Within r2SCAN+rVV10, CsRbCa2Sb2 [P4mm] is found to have an electron effective mass of 0.72 m_0.
Within r2SCAN+rVV10, monoclinic C₈H₁₀Ag₂N₆O₄S [C2/c] is found to have an electron effective mass of 5.80 m_0.
monoclinic InMnCaCl₅ [C2/c] was studied in r2SCAN+U+rVV10, where its electron effective mass equals 1.70 m_0.
rhombohedral C₁₈H₄₈Ge₅ [R3] was studied in r2SCAN+rVV10, where its electron effective mass equals 0.89 m_0.
Within DFT (r2SCAN), monoclinic Sr₃SeO₆ [Cc] is found to have an electron effective mass of 0.67 m_0.
ZnIn2Te2Se2 [P1] was studied in r2SCAN+rVV10, where its electron effective mass equals 0.15 m_0.
Within r2SCAN+rVV10, monoclinic C₆H₁₃O₃PSe [Cc] is found to have an electron effective mass of 3.00 m_0.
Within DFT (r2SCAN), TlIr(PO4)2 [C2/m] is found to have an electron effective mass of 4.00 m_0.
SrEu(CN2)Cl2 [Cm] was studied in DFT (r2SCAN), where its electron effective mass equals 0.63 m_0.
hexagonal U₃NaO₅S₃ [P6̄2m] was studied in DFT (r2SCAN), where its electron effective mass equals 1.60 m_0.
Tl2PdF4 [C2/m] was studied in DFT (r2SCAN), where its electron effective mass equals 3.10 m_0.
monoclinic SnPb₅S₆ [C2/m] was studied in r2SCAN+rVV10, where its electron effective mass equals 0.17 m_0.
Within DFT (r2SCAN), orthorhombic Li₂SiOS₂ [Cmc2₁] is found to have an electron effective mass of 0.90 m_0.
monoclinic Bi₂AcNa₃Se₆ [C2/m] was studied in r2SCAN+rVV10, where its electron effective mass equals 0.68 m_0.
Within DFT (r2SCAN), monoclinic GaBaF₅ [P2₁] is found to have an electron effective mass of 0.56 m_0.
tetragonal In₂TlKTe₄ [I422] was studied in r2SCAN+rVV10, where its electron effective mass equals 0.30 m_0.
monoclinic VTiInBr₆ [C2] was studied in r2SCAN+U+rVV10, where its electron effective mass equals 7.50 m_0.
triclinic NaBr₁₁ [P1̄] was studied in r2SCAN+rVV10, where its electron effective mass equals 0.82 m_0.
Within DFT (r2SCAN), SrAg2TiS4 [I222] is found to have an electron effective mass of 1.20 m_0.
Within r2SCAN+rVV10, monoclinic tin(IV) fluoride [P2₁/c] is found to have an electron effective mass of 0.63 m_0.
Within r2SCAN+rVV10, Na2Sr3Br8 [C2/m] is found to have an electron effective mass of 0.37 m_0.
Within r2SCAN+U, orthorhombic CoGd₂RaO₅ [Immm] is found to have an electron effective mass of 0.86 m_0.
orthorhombic K₂GeF₄ [Cmcm] was studied in DFT (r2SCAN), where its electron effective mass equals 0.92 m_0.
Within r2SCAN+rVV10, orthorhombic lead sulfide [Pnma] is found to have an electron effective mass of 0.25 m_0. Experiment gives PbS (halite, Fm-3m) an electron mass of 0.16 m_e.
Within r2SCAN+rVV10, tetragonal Sn₂RbCs₂Br₇ [I4/mmm] is found to have an electron effective mass of 0.26 m_0.
triclinic Co₃Hg₂O₈ [P1̄] was studied in r2SCAN+U, where its electron effective mass equals 3.10 m_0.
Within DFT (r2SCAN), PmTb4N5 [I4/m] is found to have an electron effective mass of 0.17 m_0.
Within DFT (r2SCAN), Na2HgPdF8 [P2/m] is found to have an electron effective mass of 8.20 m_0.
Within DFT (r2SCAN), tetragonal K₂N₃I [P4/mbm] is found to have an electron effective mass of 0.77 m_0.
Within r2SCAN+rVV10, orthorhombic Ba₄PHS₂ [Imma] is found to have an electron effective mass of 0.57 m_0.
LiSrLaS3 [Pnma] was studied in DFT (r2SCAN), where its electron effective mass equals 0.88 m_0.
orthorhombic LiRb₂AsO₄ [Cmc2₁] was studied in DFT (r2SCAN), where its electron effective mass equals 0.47 m_0.